First-principles data

Formula  Space group  System  Theory  Remark  Result
Ti(CO3)2  P2_1/c  free carriers (electrons)  HSE06 + SOC  -  Seebeck coefficient (1e+21 cm⁻³ doping, 300 K) -32 μV/K
Mg2Te3O8  C2/c  hole carriers  r2SCAN + SOC  -  Seebeck coefficient (1e+21 cm⁻³ doping, 300 K) 101 μV/K
TiP-type HfP  -  free carriers (electrons)  r2SCAN + SOC  The undoped crystal's own electrons and holes change the coefficient by 10 μV/K or more up to 10²¹ per cm³ at 300 K, up to 10²¹ at 600 K and up to 10²¹ at 900 K, and the second set's often at heavier doping and lower temperature too. Those values hang on the overlap, and on giving electrons and holes the same relaxation time. r2SCAN can close a real gap  Seebeck coefficient (1e+18 cm⁻³ doping, 300 K) -15 μV/K; Seebeck coefficient (1e+19 cm⁻³ doping, 300 K) -15 μV/K
Na5MoO4N  Cmcm  hole carriers  HSE06 + SOC  The holes are so heavy that they may hop rather than move in bands, which the calculation assumes  Seebeck coefficient (1e+18 cm⁻³ doping, 300 K) 804 μV/K; Seebeck coefficient (1e+19 cm⁻³ doping, 300 K) 606 μV/K; Seebeck coefficient (1e+20 cm⁻³ doping, 300 K) 408 μV/K; Seebeck coefficient (1e+21 cm⁻³ doping, 300 K) 216 μV/K
Bi3SeS3  P2_1/m  hole carriers  HSE06 + SOC  -  Seebeck coefficient (1e+21 cm⁻³ doping, 300 K) -8 μV/K
LaSnF7  P2_1/c  free carriers (electrons)  r2SCAN + SOC  -  Seebeck coefficient (1e+21 cm⁻³ doping, 300 K) -8 μV/K
Ca3La4O9  R3  electrons  HSE06 + SOC  -  Seebeck coefficient (1e+21 cm⁻³ doping, 300 K) -16 μV/K
ZnS  P3m1  holes  HSE06 + SOC  -  Seebeck coefficient (1e+18 cm⁻³ doping, 300 K) 541 μV/K; Seebeck coefficient (1e+19 cm⁻³ doping, 300 K) 346 μV/K; Seebeck coefficient (1e+20 cm⁻³ doping, 300 K) 171 μV/K; Seebeck coefficient (1e+21 cm⁻³ doping, 300 K) 63 μV/K
Pt3In2  P6_3/mmc  hole carriers  r2SCAN + SOC  The undoped crystal's own electrons and holes change the coefficient by 10 μV/K or more up to 10²¹ per cm³ at 300 K, up to 10²¹ at 600 K and up to 10²¹ at 900 K, and the second set's often at heavier doping and lower temperature too. Those values, of which some even have their sign reversed, hang on the overlap, and on giving electrons and holes the same relaxation time  Seebeck coefficient (1e+20 cm⁻³ doping, 300 K) 5 μV/K
FeP4  C2221  electrons  HSE06 + SOC  -  Seebeck coefficient (1e+18 cm⁻³ doping, 300 K) -493 μV/K; Seebeck coefficient (1e+19 cm⁻³ doping, 300 K) -302 μV/K; Seebeck coefficient (1e+20 cm⁻³ doping, 300 K) -145 μV/K; Seebeck coefficient (1e+21 cm⁻³ doping, 300 K) -68 μV/K
Ba3Ga2Sb4  C2/m  hole carriers  r2SCAN + SOC  The undoped crystal's own electrons and holes change the coefficient by 10 μV/K or more up to 10²⁰ per cm³ at 300 K, up to 10²¹ at 600 K and up to 10²¹ at 900 K, and the second set's often at heavier doping and lower temperature too. Those values, of which some even have their sign reversed, hang on the overlap, and on giving electrons and holes the same relaxation time. r2SCAN can close a real gap. HSE06 gives these bands no gap  Seebeck coefficient (1e+18 cm⁻³ doping, 300 K) -7 μV/K
Sr2Pb  Pnma  hole carriers  r2SCAN + SOC  The undoped crystal's own electrons and holes change the coefficient by 10 μV/K or more up to 10¹⁹ per cm³ at 600 K and up to 10²⁰ at 900 K, and the second set's often at heavier doping and lower temperature too. Those values, of which some even have their sign reversed, hang on the gap, and on giving electrons and holes the same relaxation time. r2SCAN usually makes a gap too narrow. HSE06 gives these bands a gap of 0.12 eV  Seebeck coefficient (1e+21 cm⁻³ doping, 300 K) 23 μV/K